Simulation summary

Compound & Space group & System & Theory & Result \\
\hline
ScInAl2N4 & R-3m & -3.6% biaxial strain in the (0001) plane & B3LYP & calculated lowest direct bandgap 3.717 eV \\
InAl4NAs4 & R3m & - & HSE & calculated lowest direct bandgap 0.498 eV \\
Ta3TiV2C6 & P4mm & - & HSE & V/N 10.2 Å³ per atom \\
In4SSe & C2/m & - & HSE & DOS within ~0.2 eV of E_F 0.223 states/eV per atom \\